crystal	space group	case	method	remark	result	expt.
Ag2HgBr2I2	P1, No. 1	(010) in-plane biaxial strain of +1.5%	GGA-PBEsol	doubtful	mean electronic relative permittivity 5.423; long-wavelength refractive index (mean over directions) 2.329	-
ScYAlN3	P-3m1, No. 164	-	r2SCAN meta-GGA	-	lowest optical phonon at the zone centre (negative if imaginary) 84.57 cm⁻¹; mean lattice thermal conductivity at 300 K 5.904 W/(m K); lattice thermal conductivity across the c axis at 300 K 6.029 W/(m K); lattice thermal conductivity along the c axis at 300 K 5.654 W/(m K); mean lattice thermal conductivity at 300 K with a single isotope of each element 5.905 W/(m K)	-
Mo3S4Se2	P3m1, No. 156	-	DFT-LDA	doubtful: it includes the strain energy of another functional's geometry	formation energy -0.71 eV per atom	-
AlB4N5	I-4, No. 82	-	LDA (VWN)	-	hole mass (harmonic mean over directions) 0.610 m_e	-
diamond (C)	-	applied [001]–[110] shear of +3.38%	N12	without LO-TO splitting	highest zone-center phonon frequency 1335 cm⁻¹	unstrained C (diamond, Fd-3m): highest zone-centre phonon = 1332 cm⁻¹ (single crystal, T2g, Raman)
Sc4SiSe3	I4/mmm, No. 139	uniaxially strained by +2% along [100]	HSE06 hybrid DFT	-	theoretical band gap 0.00 eV	-
RbCdInBr6	P312	-	HSE06 hybrid DFT	-	theoretical band gap 3.87 eV	-
MoRh2	Immm, No. 71	-	r2SCAN meta-GGA	without LO-TO splitting	highest zone-center phonon frequency 212 cm⁻¹	-
MgCu4Sn	F-43m, No. 216	-	OFR2	-	density of states within about 0.2 eV of the Fermi level 0.149 states/eV per atom	-
Ba2MoCuN	P4/mmm	-	GGA-PBEsol	-	elastic constant C13 20.63 GPa; elastic constant C33 268.5 GPa; elastic constant C44 15.65 GPa; Poisson's ratio (Hill average) 0.294; longitudinal speed of sound in a polycrystal 3.838 km/s; transverse speed of sound in a polycrystal 2.071 km/s	-
RbIF6	R-3m	-	r2SCAN meta-GGA	doubtful: two programs disagree under PBEsol	lattice constant c 7.852 Å	-
LaNiAl4Ge2	R-3m, No. 166	-	r2SCAN meta-GGA	-	density of states within about 0.2 eV of the Fermi level 0.197 states/eV per atom	-
CaBeF4	I4_1/a, No. 88	applied [110]–[001] shear of +3.6%	r2SCAN meta-GGA	-	static dielectric constant 7.0	-
SnCdTe2	P3m1, No. 156	-	rVV10	without LO-TO splitting	highest zone-center phonon frequency 161 cm⁻¹	-
ZrNbMo2Ge2	P4mm, No. 99	-	GGA-PBEsol	doubtful: the cell is unstable against strain in DFT	elastic constant C11 210.9 GPa; elastic constant C12 249.3 GPa; elastic constant C13 111.6 GPa; elastic constant C33 364.9 GPa; elastic constant C44 78.10 GPa	-
Mg2La3Ag	P4/mmm, No. 123	-	PBEsol+SOC	-	theoretical band gap 0.00 eV	-